## clean 2×1-reconstructed Si0.25Ge0.75(001) surface, band of the symmetric P-H stretch of PH2 bonded to Si (one mode per cell) at the reacting site after the step PH3(g) → PH2* + H* (at the two atoms of one dimer (bare Si and bare Si)), 2.5 nm² supercell
rev-vdW-DF2 results
remark: not checked against measurements; the product may have lower forms
per-cell infrared absorption intensity for light polarized normal to the surface: 0.5 km/mol

## isolated P adatom on Pd(100)
transition-state theory on r2SCAN+rVV10 results
remark: this method missed its lab check on barriers; the slab's magnetism may be an artefact; the prefactor is assumed, and may be tenfold off
k_hop per path along the easiest direction (T = 25 °C): 2.1e-05 s⁻¹
k_hop per path along the easiest direction (T = 100 °C): 0.084 s⁻¹
k_hop per path along the easiest direction (T = 250 °C): 1200 s⁻¹
k_hop per path along the easiest direction (T = 400 °C): 250000 s⁻¹

## wurtzite GaN (P63mc), Fe on Ga's site next to Ge on Ga's site, charge +1, spin 5/2, about Cs symmetry, nucleus: Ga with 4 N at 1.94 to 1.95 Å, 3.18 Å from the atom with the most spin, mean of 2 alike
hybrid DFT (HSE06) results
remark: the isotropic part lacks core polarization
⁶⁹Ga principal hyperfine coupling constant (smallest in magnitude): 4.03 MHz
intermediate-magnitude principal value of the ⁶⁹Ga hyperfine tensor: 4.82 MHz
largest-magnitude principal value of the ⁶⁹Ga hyperfine tensor: 7.38 MHz

## H12Si108 model of a-Si:H with 10% H, reaction Si-Si + HCl → Si-Cl + H-Si of one molecule with one Si-Si bond, at one 2.33 Å bond picked for a low transition state, with the attacked Si bonded to 4 Si, and the leaving Si to 4 Si at angles of 89°, 111° and 134° to the bond, with the molecule beside it, before it reacts
r2SCAN+rVV10 results
remark: a learned potential made the glass
distance d between the Si at the site of attack and the leaving Si: 2.33 Å
Si(attacked)–Cl(molecule) distance: 3.48 Å
r(Cl_mol···H_transferred): 1.30 Å
leaving Si–transferred H separation: 2.72 Å

## α-Al2O3 (R-3c), Mo on Al's site, net spin 0 μB at charge -3 and 1 μB at charge -4, in a metastable form at charge -3
DFT (r2SCAN) results
remark: a lower electronic state was found; an unsure charge correction; such barriers missed their lab check, and real ones can be far lower
classical e⁻ capture barrier (CCD curve crossing, q_initial = -3): 0.05 eV
Marcus barrier for conduction-band electron capture by the -3 charge state: 0.05 eV

## atomic Br adsorbed on Si(111), with one H on each top Si atom, coverage 0.87 per nm²
r2SCAN+rVV10 results
adsorption-induced change in vacuum level, ΔE_vac: 0.30 eV
absolute value of the Hirshfeld magnetic moment on the adsorbate: 0.07 μB

## bare α-quartz SiO2(0001) reconstructed with surface Si-O-Si bridges, band of the Si-N stretch of N bonded to two C and Si (mixed with the symmetric N-C stretch of CH3 bonded to N; motion of the slab's own bonds; one mode per cell) at the reacting site after the step SiMe3(NMe2) → SiMe3* + NMe2*, 1.4 nm² supercell
DFT-PBEsol results
remark: not checked against measurements; the product may have lower forms; less sure, as it couples to atoms that were held
per-cell infrared absorption intensity for light polarized normal to the surface: 26 km/mol

## cubic Rh (Fm-3m, No. 225), surface step with line direction [1-10] on the (110) plane, obtained from the unreconstructed stepped (5 5 -1) surface with single-layer steps and 9.4 Å terraces
LDA on rescaled PBEsol geometries results
remark: the same calculation in r2SCAN+rVV10 missed its lab check; not converged with the slab's thickness or the k-mesh
ledge formation energy per edge repeat unit: -2 meV
step energy per unit length: -0.6 meV/Å

## gas-phase dissociative ionization e⁻ + ZrH(vinyl)3 → ZrH(vinyl)2⁺ + C2H3 + 2 e⁻
ωB97M-V//ωB97X-D3(BJ) results
remark: not checked against measurements
thermochemical onset at 0 K: 9.63 eV

## beta-Ga2O3 (C2/m), Hf on Ga's site next to Zn on Ga's site, charge 0, on the Ga site with 6 O at 1.94 to 2.07 Å, atom: Hf with 6 O at 1.97 to 2.19 Å, part of the defect
PBEsol ΔSCF on r2SCAN geometries results
remark: such values missed their lab check, which had only other elements; the frozen core may make Hf's shifts 10 to 20% too large
Hf 4f BE shift referenced to the hafnium-on-gallium defect with charge +1: -0.54 eV

## substitutional antimony on an tantalum site in a-TaB2, arithmetic mean over sites
DFT (r2SCAN) results
remark: not checked against measurements; a learned potential made the glass; sites were chosen for an easy hop of the host's atom
energy gained on bringing a Ta vacancy from far away to a neighbouring site: 0.63 eV

## amorphous mixed oxide of indium, gallium and zinc in the atomic proportions 5:1:3, O atom (bonded to 2 In and 2 Zn; 2.87 Å from the defect) at interstitial H (charge +1; as a hydroxyl; nearest metals Zn at 2.4 Å, Ga at 2.4 Å, In at 2.4 Å, In at 2.5 Å and Zn at 2.6 Å)
DFT (r2SCAN) results
remark: not checked against measurements; a learned potential made the glass; without the cell's charged background, about 0.2 eV higher per unit of positive charge; with the core hole its sign may differ
O 1s binding energy shift in the initial-state approximation, relative to the O mean in the pristine film: 0.19 eV
initial-state O 1s core-level binding energy shift relative to the same atom in the defect-free structure: -0.03 eV